Computed values

Calculations on the etch step (*O)2SiF2 + Cl(g) → (*O)SiClF2 + *O• (Cl• breaking the Si-O back bond, from the Si side; once the site has reacted with 1 HF) on a-SiO₂ with 4.1 F/nm² (at a site where one Si atom starts bonded to F at 1.56, F at 1.57, O at 1.60, O at 1.60 Å, 1.45 nm² cell) with ωB97M-V//r²SCAN+rVV10 (remark: r2SCAN+rVV10 missed its lab check on barriers; one patch of a glass that a learned potential made; one site of one small amorphous model; semilocal DFT tends to lower or remove radicals' barriers; the surface is metastable, as it has a lower form; without the halogen atom's spin-orbit coupling) yield a saddle-point energy relative to the separated reactants of 1.22 eV.